Computed values

Compound; Symmetry; Functional; Result; observed
Lu2Co15Cu2; C2/m; r2SCAN; "density 9.53 g/cm^3; formation energy ΔEcp relative to the most competing phases 22 meV/atom; cohesive energy 4.67 eV atom⁻¹; total DOS at the Fermi energy 0.71 per eV per atom"; -
Rb2MgAu4Te4; C222; r²SCAN+rVV10; "density 6.91 g/cm^3; cohesive energy 3.14 eV atom⁻¹"; -
1T-vanadium(II) bromide; -; r2SCAN; "density 4.36 g/cm^3; formation energy ΔEcp relative to the most competing phases -184 meV/atom; cohesive energy 3.74 eV atom⁻¹"; density = 4.58 g/cm³ (298 K), cohesive energy = 3.81 eV per atom (heats of formation)
K₂As₃; Fmmm; r2SCAN; "density 3.15 g/cm^3; formation energy ΔEcp relative to the most competing phases -29 meV/atom; cohesive energy 2.60 eV atom⁻¹"; -
half-Heusler TbNiSb; -; r2SCAN; "density 8.88 g/cm^3; formation energy ΔEcp relative to the most competing phases -76 meV/atom"; -
CaYMn2O6; Pmn21; r2SCAN; "density 5.19 g/cm^3; formation energy ΔEcp relative to the most competing phases -3 meV/atom; cohesive energy 5.82 eV atom⁻¹; total DOS at the Fermi energy 0.15 per eV per atom"; -
D022-Mn3Ge; I4/mmm; r2SCAN; "density 7.12 g/cm^3; cohesive energy 3.54 eV atom⁻¹; total DOS at the Fermi energy 0.548 per eV per atom"; -
HoOs₂B₂; Fddd; PBE; "density 12.89 g/cm^3; total DOS at the Fermi energy 0.31 per eV per atom"; -